Simulation summary

According to GGA-PBEsol, copper-site mercury in SrYCuSeTe2 [Cmcm, No. 63] (1 in 6) has a substitution energy of 1.1 eV.